At the r²SCAN level, Mo<sub>3</sub>O<sub>3</sub>Cl<sub>11</sub> in Cm (remark: the magnetic order is undecided) shows a magnetization M of 0.1 μB/atom. At the r2SCAN+U level, TiRuO<sub>4</sub> in Pbcn shows a magnetization M of 0.0 μB/atom. At the GGA-PBE level, Li<sub>3</sub>IrO<sub>4</sub> in P-1 shows a magnetization M of 0.0 μB/atom. According to r²SCAN, Na<sub>2</sub>PuF<sub>6</sub> in P-3 (remark: the magnetic order is undecided) has a magnetization M of 0.4 μB/atom. At the r2SCAN+U level, Cs2CoO3 in Cm shows a magnetization M of 0.0 μB/atom. According to r2SCAN+rVV10, VO(OH) in Pna21 has a magnetization M of 0.5 μB/atom. According to r2SCAN+U, Mn2FeCrO6 in Ibca has a magnetization M of 0.2 μB/atom. At the r²SCAN level, BaMn<sub>2</sub>(PO<sub>4</sub>)<sub>2</sub> in P-3 shows a magnetization M of 0.0 μB/atom. At the r2SCAN0 level, RbTaF<sub>6</sub> in Fm-3m shows a magnetization M of 0.0 μB/atom. According to r2SCAN+rVV10, CsCoTiO<sub>4</sub> in Pmmn has a magnetization M of 0.0 μB/atom. At the HSE level, Pb2Cl3F in P42/mcm shows a magnetization M of 0.0 μB/atom. At the r2SCAN+rVV10 level, Li<sub>2</sub>RuVO<sub>6</sub> in R3 shows a magnetization M of 0.0 μB/atom. According to r2SCAN+U, Ca<sub>4</sub>NiO<sub>5</sub> in C2/m (remark: the magnetic order is undecided) has a magnetization M of 0.2 μB/atom. According to r²SCAN, Zr5Rh3 in P63/mcm has a magnetization M of 0.0 μB/atom. According to r2SCAN+D4, GeCH<sub>6</sub> in R3 has a magnetization M of 0.0 μB/atom. According to r²SCAN, LaBe<sub>2</sub>B<sub>2</sub> in I4/mmm has a magnetization M of 0.0 μB/atom. At the r²SCAN level, VMo<sub>2</sub>O<sub>6</sub> in P4<sub>2</sub>/mnm shows a magnetization M of 0.0 μB/atom. According to r2SCAN+rVV10, SrN in C2/m has a magnetization M of 0.0 μB/atom. At the GGA-PBE level, α-Cs<sub>3</sub>Sb<sub>2</sub>Cl<sub>9</sub> in P-3m1 shows a magnetization M of 0.0 μB/atom. At the r2SCAN+rVV10 level, LiIn2AlCl6 in Imm2 shows a magnetization M of 0.0 μB/atom. At the GGA-PBEsol level, IrZnGa in Fdd2 shows a magnetization M of 0.0 μB/atom. According to r²SCAN, Ir3Pt2Cu3 in P-6m2 has a magnetization M of 0.0 μB/atom. At the r2SCAN+rVV10 level, CsLiCl2 in I-4m2 shows a magnetization M of 0.0 μB/atom. According to r2SCAN+D4, MoTe<sub>2</sub> in P3m1 has a magnetization M of 0.0 μB/atom. At the r2SCAN+rVV10 level, NbVO4 in I-4 shows a magnetization M of 0.3 μB/atom. According to r²SCAN, Na2TlGdO4 in Fmmm has a magnetization M of 0.0 μB/atom. At the GGA-PBE level, CuInS2 in Pna21 shows a magnetization M of 0.0 μB/atom. At the r2SCAN+D3 level, Sb<sub>2</sub>(NH<sub>3</sub>)NHCl<sub>12</sub> in P1 shows a magnetization M of 0.0 μB/atom. At the GGA-PBE level, CrPdPt in P4/mmm shows a magnetization M of 0.0 μB/atom. According to DFT-LDA, K<sub>3</sub>Hg<sub>2</sub>Bi<sub>3</sub> in Cmcm has a magnetization M of 0.0 μB/atom. According to r2SCAN+rVV10, K2AgVS4 in I-42m has a magnetization M of 0.0 μB/atom. According to r²SCAN, B<sub>2</sub>CS in P-4m2 has a magnetization M of 0.0 μB/atom.